DFT results

r2SCAN run on phenakite-type LiZnPO4 finished: elastic constant (C15) = -0.8 GPa
r2SCAN+U run on Ca3Mg2Fe(CO3)6 in #2 finished: elastic constant (C44) = 33.4 GPa, elastic constant (C55) = 52.0 GPa, elastic constant (C66) = 53.1 GPa, elastic constant (C14) = 22.6 GPa, elastic constant (C15) = 2.3 GPa, elastic constant (C16) = -14.1 GPa
r2SCAN+U run on Ta3V(PO4)6 in #1 finished: elastic constant (C44) = 56.4 GPa, elastic constant (C55) = 56.4 GPa, elastic constant (C66) = 57.3 GPa, elastic constant (C14) = -15.7 GPa, elastic constant (C15) = -1.2 GPa, elastic constant (C16) = -1.7 GPa
r2SCAN run on BaPd4Sn4 in #87 finished: elastic constant (C11) = 121 GPa, elastic constant (C12) = 84.7 GPa, elastic constant (C13) = 41.5 GPa, elastic constant (C33) = 179 GPa, elastic constant (C44) = 12.8 GPa, elastic constant (C66) = 38.7 GPa